We ran ωB97X-D3(BJ) on the SiF₃CH₃ + Al(CH₃)₃ → SiF₂(CH₃)₂ + Al(CH₃)₂F ligand-exchange transition state in the gas phase (on the singlet potential energy surface) and found that its r_Si–F (breaking bond) is 1.83 Å, its Mayer bond order for the Si-F bond being cleaved is 0.57, its r_Al–C (breaking bond) is 2.15 Å, its Mayer bond order for the Al-C bond being cleaved is 0.50, its forming Si–C bond length is 2.10 Å and its Mayer bond order of the incipient Si···C bond is 0.75.